First-principles data

Within r2SCAN+SOC, Na substituting for Ca in CaFePN (space group P4/nmm) (1 in 8) (remark: doubtful: it includes the strain energy of another functional's geometry) is found to have an energy of substitution of 2.27 eV.
A (100)-oriented surface of In2Sn5 (space group Immm, no. 71) (6.7 Å slab) was studied in DFT-r2SCAN, where its calculated band gap equals 0.00 eV.
Within DFT-r2SCAN, Bi substituting for Ti (site 1 of 3) in Ti3NbAl2N2 (space group P3m1) (1 in 12) is found to have an a-axis lattice constant of 3.002 Å, a lattice parameter c of 14.18 Å, a ⟨d⟩ from the doped site to its 3 NNs of 2.678 Å and a relative variation of the volume per atom of 3.871 %.
Within r2SCAN+SOC, Pd_{Hf} (q = 0) in HfPd6In (space group P4/mmm, no. 123) (32-atom supercell) is found to have an electronic density of states near the Fermi level (within about 0.4 eV) of 0.636 states/eV per atom.
A (010)-oriented surface of AuAlS2 (space group P2/c, no. 13) (7.1 Å slab) was studied in HSE03, where its ionization potential (IP) equals 5.78 eV.
A (010)-oriented surface of BaRu2O6 (space group Pbam, no. 55) (10.1 Å slab) was studied in mBEEF, where its workfunction equals 5.76 eV.
A (100)-cut slab of Au2Ag3 (~10 Å thick) was studied in SG4, where its workfunction equals 4.66 eV.
A neutral Ru-on-Y antisite in YRuPO (space group P4/nmm) (32-atom cell, from the pure elements) was studied in DFT-HSE06 (remark: doubtful: it includes the strain energy of another functional's geometry), where its formation energy equals 9.41 eV.
As_{In} (q = 0) (site 2 of 2) in InGaAsSb (space group P1, no. 1) (relative to the pure elements, supercell of 32 atoms) was studied in DFT-r2SCAN, where its formation energy equals 1.50 eV.
P_{O} in AuOCl (gold(III) oxide chloride) (space group R-3, no. 148) (1 out of 12) was studied in PBEsol+D3, where its total spin moment ms of the cell equals 1 μB and its highest spin moment of any atom equals 0.376 μB.
A neutral Ga vacancy (site 2 of 8) in Ga8Se3S5 (space group P1) (32-atom cell, from the pure elements) was studied in r2SCAN+D3(BJ), where its formation energy equals 2.49 eV.
RhGa4 (space group P-421c, no. 114) was studied in DFT-PBEsol (remark: without LO-TO splitting), where its highest phonon wavenumber at q = 0 (without LO–TO splitting) equals 253 cm^-1.
Within PET-OMat-S (machine-learned potential), a (11-20)-oriented surface of Y3Sc2 (space group R-3m, no. 166) (5.1 Å slab) is found to have a surface energy σ of 1.01 J/m2.
A (10-10)-oriented surface of Mg2Lu Laves phase (10.2 Å slab) was studied in DFT-r2SCAN, where its electronic density of states near the Fermi level (within about 0.2 eV) equals 0.857 states/eV per atom.
Ni_{Cu} (q = 0) (14-fold site) in YNi4Cu8 (space group C2/m, no. 12) (relative to the pure elements, supercell of 26 atoms) was studied in PET-OMat-S (machine-learned potential), where its formation energy equals -0.02 eV.
Within DFT-HSE06, a (11-20)-oriented surface of AuCoO2 (space group R-3m, no. 166) (7.2 Å slab) is found to have a calculated band gap of 0.62 eV.
A (110)-oriented surface of ZrAuGa (space group Pnma, no. 62) (6.9 Å slab) was studied in DFT-r2SCAN, where its surface energy σ equals 1.75 J/m2.
Within DFT-PBEsol, Pb_{Sn} in In3Sn (space group P4/mmm, no. 123) (1 out of 8) is found to have an energy of substitution of 0.04 eV.
Within HSE12s, a (100)-oriented surface of Pd4Au3Sn (space group I4/mmm, no. 139) (10.4 Å slab) (remark: doubtful: it includes the strain energy of another functional's geometry) is found to have a surface energy σ of 1.08 J/m2.
V_{N} (q = 0) in Ba2RuN2 (space group I4/mmm, no. 139) (25-atom supercell) was studied in DFT-PBEsol, where its total spin moment ms of the cell equals 3 μB and its highest spin moment of any atom equals 0.784 μB.
V_{Rh} (q = 0) in Sr2Rh3Sn (space group R-3m, no. 166) (24-atom supercell) was studied in DFT-HSE06, where its electronic density of states near the Fermi level (within about 0.4 eV) equals 0.408 states/eV per atom.
Within DFT-PBEsol, Au_{Sn} (q = 0) (site 1 of 3) in AuSn4Sb3 (space group Pmn21, no. 31) (32-atom supercell) is found to have an electronic density of states near the Fermi level (within about 0.4 eV) of 0.254 states/eV per atom.
Ba2Sr3Pd (space group Immm) was studied in PET-OMAD-S (machine-learned potential), where its E_f equals -0.21 eV/atom.
Within DFT-HSE06, BaTa2Se6 (space group C2/m, no. 12) is found to have a directionally averaged hole effective mass (harmonic mean) of 0.414 m_e.
Within PBEsol+DMFT, FeRhS4 (space group P21/c, no. 14) is found to have a maximum long-time d-shell magnetic moment in the paramagnetic phase of 0.394 μB and a largest instantaneous d-shell magnetic moment of 1.592 μB.
Hg substituting for Al (site 8 of 15) in Co4Al13 (space group Pnnm) (1 in 78) was studied in DFT-r2SCAN, where its electronic density of states near the Fermi level (within about 0.4 eV) equals 0.290 states/eV per atom.
V_{Se} (q = 0) (site 2 of 5) in a sheet of NbMo4SSe9 (30-atom supercell) was studied in DFT-r2SCAN, where its thickness d from the bottommost to the topmost atom equals 3.421 Å, its average outward displacement of the defect's nearest neighbors equals -0.019 Å and its largest displacement magnitude among host-lattice atoms equals 0.095 Å.
The (100) surface of wurtzite-derived Mg2SbN3 (space group Cmc21) (15.4 Å film) was studied in HSE12, where its calculated lowest direct bandgap equals 3.126 eV.
Within GAM, Sc_{i} (q = 0) in ScNiSi3 (space group Cmmm, no. 65) (50-atom supercell) is found to have an electronic density of states near the Fermi level (within about 0.4 eV) of 0.235 states/eV per atom.
K2AuI3Br2 (space group P-1) was studied in vdW-DF-cx (remark: doubtful: it includes the strain energy of another functional's geometry), where its formation energy referenced to the C2/m phases of K2AuI5 and K2AuBr5 equals -6.148 meV per atom.
A neutral Nb vacancy (site 3 of 3) in HfNb6AlC4 (space group P-6m2) (48-atom cell) was studied in r2SCAN+rVV10, where its electronic density of states near the Fermi level (within about 0.4 eV) equals 0.458 states/eV per atom.
The (110) surface of Ti5NiGa4 (space group P4/mmm) (7.8 Å film) was studied in DFT-r2SCAN, where its surface energy σ equals 1.68 J/m2.